formula & system & theory & remark & result \\
\hline
TiBr4 adsorbed on amorphous Al2O3 with 7.2 OH per nm² & coverage 0.90 per nm², intact & r2SCAN+rVV10 & partly dissociated, with a bond stretched by over 18%; one small patch, and a learned potential made the glass; the surface is metastable, as it has a lower form; a bond of the surface opens & shortest bond from adsorbate Ti to surface O 1.98 Å; shortest hydrogen bond (O-H···Br, from the surface's H to the acceptor) 2.17 Å; largest change in Br-Ti bond length on adsorption 0.533 Å \\
TiF$_{4}$ adsorbed on α-cristobalite SiO$_{2}$(101) with 2.4 × 10¹⁴ OSiMe3 and 2.4 × 10¹⁴ OH per cm² & coverage 0.61 per nm², intact & r2SCAN+rVV10 & distant slab atoms move, so it may depend on the cell's size; one of several forms of this termination & shortest bond from adsorbate Ti to surface O 2.25 Å; shortest hydrogen bond (O-H···F, from the surface's H to the acceptor) 2.00 Å; largest change in Ti-F bond length on adsorption 0.037 Å \\